Simulation summary

Within PBEsol molecular dynamics, one impact of a neutral 25 eV He atom on clean W(100) surface (incident along the normal, on a line that passes 0.55 Å from W at the top and 1.49 Å from W 1.5 Å below the top, slab at 0 K) (remark: not checked against measurements; the slab relaxed to another structure in this functional; one trajectory, not a mean) is found to have a number of the slab's bonds left broken of 0.00.

One impact of a neutral 25 eV Ar atom on clean Ru(0001) surface (incident along the normal, on a line that passes 0.77 Å from Ru at the top and 1.30 Å from Ru 2.0 Å below the top, slab at 0 K) was studied in r2SCAN molecular dynamics (remark: not checked against measurements; one trajectory, not a mean), where its number of the slab's bonds left broken equals 0.00.